Simulation summary

HSE12s+SOC predicts that ullmannite-type BiIrSe has a theoretical minimum direct energy gap of 1.460 eV.

PBEsol gives an aluminum-on-iron substitution in cubic Co4FeZr (No. 216) (site fraction 1/4) a substitutional energy of -1.0 eV.

HSE06 gives tetragonal TiZr2Mg2 (No. 139) a density of states within about 0.2 eV of the Fermi energy of 0.483 states/eV per atom.

PBEsol predicts that a vanadium-on-silicon substitution in wurtzite SiC (site fraction 1/18) has a total magnetization of the cell of 0.999 μ_B and a maximum site-projected spin moment of 0.883 μ_B.